Computed values

When CrPd$_{12}$Ag$_3$ [#123] is calculated with r²SCAN, the field gradient Vzz (Cr) is 1.35 ×10²¹ V/m², the field gradient's asymmetry (Cr) is 0.00, the quadrupole coupling size (Cr) is 4.90 MHz and the highest NQR line (Cr) is 2.45 MHz.